Simulation summary

With DFT-r2SCAN, we obtain for a Si dangling bond (backed by three Si, a centre of the Pb family) near the interface of HfO2/SiO2 on Si(110) (0.8 Å into the Si from interface 4, the lower (110) face of Si against SiO2, total charge 0, reaction: Si• + H2 → Si-H + H) (remark: one path at one site in one model; the released atom ends up bonded, not free; only H's modes are counted; the same calculation in HSE06 missed its lab check) a ZPE correction to Ea,fwd with ordinary hydrogen (protium) of -0.099 eV, a ZPE(TS) − ZPE(initial state), D isotope of -0.070 eV, a change in reverse barrier height due to zero-point energy, H case of -0.170 eV, a ZPE(transition state) − ZPE(final state) for deuterium of -0.120 eV, a ΔZPE of reaction for H of 0.071 eV and a zero-point energy correction to the reaction energy, with deuterium of 0.050 eV.
Calculations on a Si dangling bond (backed by three C) near the interface of SiO2 on 4H-SiC(11-20) (0.8 Å into the 4H-SiC from interface 1, total charge 0, reaction: Si-H + H′2 → Si-H′ + HH′) with DFT-r2SCAN (remark: one path at one site in one model; an end point may not be fully relaxed; the path dips below its end; the products have a lower arrangement; only H's modes are counted; the same calculation in HSE06 missed its lab check) yield a ZPE correction to Ea,fwd with ordinary hydrogen (protium) of 0.026 eV, a ZPE(TS) − ZPE(initial state), D isotope of 0.019 eV, a change in reverse barrier height due to zero-point energy, H case of 0.008 eV, a ZPE(transition state) − ZPE(final state) for deuterium of 0.006 eV, a ΔZPE of reaction for H of 0.018 eV and a zero-point energy correction to the reaction energy, with deuterium of 0.013 eV.